Computed values

At the PET-OMAD-S (machine-learned potential) level, Zn4SbPN6 (Cm) shows a bulk modulus of 158 GPa.
According to PET-OMAD-S (machine-learned potential), CaMg5As4 (P-3m1) has a bulk modulus of 52 GPa.
According to PET-OMat-S (machine-learned potential), Ta6W5Al (Immm) has a bulk modulus of 226 GPa.
At the DFT (PBEsol) level, Mg8Hf3ZrPb4 (I4/mmm) shows a bulk modulus of 68 GPa.
According to r2SCAN meta-GGA, Ba2HfNbO6 (Fm-3m) has a bulk modulus of 180 GPa.
At the DFT (PBEsol) level, Ti2PdGe2 (P4/mbm) shows a bulk modulus of 153 GPa.
According to DFT (PBEsol), VNi4Al (C2/m) (remark: doubtful: it relaxed to a cell whose proportions differ from the given one's by over 8%) has a bulk modulus of 211 GPa.
According to DFT (PBEsol), LaPt2Zn2 (I4/mmm) has a bulk modulus of 119 GPa.